Computed values

We ran r2SCAN+rVV10 on a free-standing (001) slab of tetragonal (P42/nmc) HfO2 with 6 cation layers (indexed on a 3.6 × 3.6 × 5.2 Å cell, with 1 NH3 taken up on each face per 25 Å² cell) (remark: not checked against measurements; the film left that phase as it relaxed, and what it became depends on the search) and found that its average M–OH bond length for surface OH coordinated to 2 cations is 2.13 angstrom and its average net charge from Bader analysis of surface OH attached to 2 metal centers is -0.68 e.